{"formula": "6-fold site of α-AlF₃(01-12)", "case": "top Al atom (originally bonded to 6 F) carrying 3 dmae (the surface has 3 F fewer; dmae = 2-dimethylaminoethoxide), 1.92 nm² cell", "xc": "r²SCAN+rVV10", "remark": "a state may be metastable", "Bader charge of the Al atom [e]": 2.63, "total Bader charge of the ligands [e]": -2.39, "outward displacement of the Al atom [Å]": -0.21, "length of the Al atom's shortest bond to the surface [Å]": 1.80, "number of the Al atom's remaining bonds to the surface": 3}
{"formula": "fluorinated α-Al2O3(0001), with 10.2 F per nm²", "case": "top Al atom (originally bonded to 3 F and 3 O) carrying 1 THF, in a rebuilt form of the surface, 1.37 nm² cell", "xc": "r²SCAN+rVV10", "remark": "the surface has many rebuilt forms, and lower ones may exist", "Bader charge of the Al atom [e]": 2.61, "total Bader charge of the ligands [e]": 0.05, "outward displacement of the Al atom [Å]": 0.06, "length of the Al atom's shortest bond to the surface [Å]": 1.78, "number of the Al atom's remaining bonds to the surface": 5}
{"formula": "bixbyite scandia", "case": "aluminum at the scandium position, on the 8a site with 6 O neighbours at a mean 2.12 Å", "xc": "r2SCAN", "Bader charge of the Al atom (defect charge +2) [e]": 2.59}